First-principles data

Pd3Rh2 (space group R-3m), pH: 0 | r²SCAN | r²SCAN electrosorption potential of OH: 0.64 V | DFT-r2SCAN electrosorption valency of *OH: -1.1
RhCu4 (space group I4/m), pH: 0, face: (0 0 1) | r²SCAN | r²SCAN electrosorption potential of OH: -0.20 V | DFT-r2SCAN electrosorption valency of *OH: -1.1